{"formula": "Sc6AsS5(010) slab", "sg": "C2/m, #12", "case": "5.5 Å thick film", "xc": "r²SCAN+rVV10", "remark": "doubtful: it includes the strain energy of another functional's geometry", "surface energy [J m⁻²]": 1.31}
{"formula": "GaAl4P4As(010) slab", "sg": "Cm, #8", "case": "7.8 Å thick film", "xc": "HSEsol", "remark": "doubtful: it includes the strain energy of another functional's geometry", "surface energy [J m⁻²]": 0.98}
{"formula": "BaYCo4P4", "sg": "P4/mmm, #123", "case": "neutral nitrogen at an interstitial site (N_i), simulation box of 40 atoms", "xc": "LDA", "spin polarization near the Fermi level [%]": 5.02, "cell spin magnetic moment [μ_B]": 5.143, "largest local magnetic moment (spin contribution) [μ_B]": 0.336}
{"formula": "Zr6AgIn", "sg": "Pm-3, #200", "case": "neutral zirconium vacancy defect (VZr), simulation box of 32 atoms", "xc": "r²SCAN", "density of states within about 0.4 eV of the Fermi energy [states/eV per atom]": 1.022}
{"formula": "Zr2TaS6", "sg": "C2/m, #12", "xc": "HSE06+D3(BJ)", "density of states within about 0.2 eV of the Fermi energy [states/eV per atom]": 0.245}
{"formula": "Ga6PSb5", "sg": "P3m1, #156", "case": "neutral antimony vacancy defect (VSb) (site 2 of 5), 36-atom cell, μi = μi(pure element)", "xc": "r²SCAN", "E_f [eV]": 3.09}
{"formula": "CsAuZnSe2", "sg": "Cmme, #67", "case": "aluminum on the zinc site (AlZn), Al doping level: 12.5%", "xc": "rev-vdW-DF2", "calculated largest spacing between adjacent energy levels near the Fermi level [eV]": 1.498, "calculated energy gap between occupied and unoccupied states [eV]": 0.000}
{"formula": "Ti8Sn", "sg": "I4/mmm, #139", "case": "neutral titanium vacancy defect (VTi) (next to 2 Sn and 10 Ti), 27-atom cell, Ti-rich growth conditions", "xc": "HSE", "remark": "doubtful: it includes the strain energy of another functional's geometry", "E_f [eV]": 1.82}
{"formula": "NiCuIn4", "case": "slab model of the (101) surface, ~7 Å thick ({111} of the parent cubic lattice), outermost In replaced by Sn", "xc": "HSE", "density of states within about 0.2 eV of the Fermi energy [states/eV per atom]": 0.375}
{"formula": "NbF4", "sg": "I4/mmm, #139", "case": "freestanding sheet, 1L", "xc": "PBEsol+DMFT", "maximum long-time d-shell magnetic moment in the paramagnetic phase [μ_B]": 0.940, "maximum equal-time d-shell moment [μ_B]": 1.361}
{"formula": "D019 Ti3In", "sg": "P6_3/mmc, #194", "case": "hafnium on the titanium site (HfTi), 1 of 18 replaced", "xc": "r²SCAN", "density of states within about 0.4 eV of the Fermi energy [states/eV per atom]": 1.108}
{"formula": "Sn2S3Se", "sg": "P3m1, #156", "xc": "rev-vdW-DF2", "calculated largest spacing between adjacent energy levels near the Fermi level [eV]": 0.505, "calculated energy gap between occupied and unoccupied states [eV]": 0.505}
{"formula": "wurtz-stannite Cu2HgSiS4", "case": "calcium on the copper site (CaCu), 1 of 8 replaced", "xc": "HSE", "calculated largest spacing between adjacent energy levels near the Fermi level [eV]": 1.328, "calculated energy gap between occupied and unoccupied states [eV]": 0.000}
{"formula": "AsSeCl", "sg": "C2/m", "xc": "r²SCAN+D3(BJ)", "heat of formation [eV atom⁻¹]": -0.43}
{"formula": "C15 TaV2", "sg": "Fd-3m", "case": "Zr substituting for Ta, 1 in 8", "xc": "revTPSS", "remark": "doubtful: it includes the strain energy of another functional's geometry", "energy of substitution [eV]": 0.67}
{"formula": "Sc8Ta(001) slab", "sg": "I4/mmm, #139", "case": "4.5 Å thick film", "xc": "HSE", "remark": "doubtful: it includes the strain energy of another functional's geometry", "surface energy [J m⁻²]": 1.15}
{"formula": "BaSrHf2O6", "sg": "Pm, #6", "xc": "GGA-PBEsol", "remark": "doubtful", "mh* (harmonic average over directions) [m_0]": 2.829}
{"formula": "FrRbO4", "sg": "C2/m, #12", "xc": "r²SCAN", "heat of formation [eV atom⁻¹]": -0.78}
{"formula": "NbAu2", "sg": "Cmcm", "case": "(001) surface, 9.6 Å film", "xc": "r²SCAN+SOC", "remark": "doubtful: it includes the strain energy of another functional's geometry", "surface energy [J m⁻²]": 1.11}
{"formula": "Y2TeSe", "sg": "R3m, #160", "case": "neutral tellurium antisite on the selenium site (TeSe), 28-atom cell, μi = μi(pure element)", "xc": "GGA-PBEsol", "E_f [eV]": 1.27}
{"formula": "Ag3PSe4", "sg": "I-42m, #121", "case": "lead on the silver site (PbAg) (site 1 of 2), 1 of 12 replaced", "xc": "r²SCAN", "energy of substitution [eV]": 0.28}
{"formula": "Ca4AgCuN2(110) slab", "sg": "Amm2, #38", "case": "7.1 Å thick film", "xc": "GGA-PBEsol", "workfunction [eV]": 3.34}
{"formula": "NaAgBi2W4O16", "sg": "Cm, #8", "xc": "GGA-PBEsol", "E_mix (ref. AgBiW2O8 and NaBiW2O8, both C2/m) [meV/atom]": 0.890}
{"formula": "In7GaAs5Sb3", "sg": "R3m", "case": "neutral Sb vacancy (site 1 of 3), 48-atom cell, from the pure elements", "xc": "r²SCAN", "E_f [eV]": 2.01}